Compound  Space group  Case  Method  Computed band-gap energy [eV]
Co3Ni2RuP3  Amm2  -  LDA  0.00
Pb2AlSbO6  Fm-3m  -  r2SCAN+rVV10  2.73
Ba2H2Te  P-3m1  -  HSE06  2.62
ScOF (scandium oxyfluoride)  Pbca  -  r2SCAN+rVV10  5.08
Ba3PH3  R-3c  -  r2SCAN  1.45
half-Heusler LiMgSb  F-43m  -  HSE06  1.68
Ta2MoB6  P6/mmm  -  r2SCAN  0.00
SrBNCl2  R3m  no spin  r2SCAN+rVV10  4.12
K2CeO3  C2/m  -  HSE06  4.20
NaCaVO4  Cmcm  start: HSE06  GW (G₀W₀@HSE06)  6.77
ordered Ge0.75Si0.25O2  P2_1/c  -  HSE06  4.34
BaZnOSe  P63mc  -  r2SCAN  2.52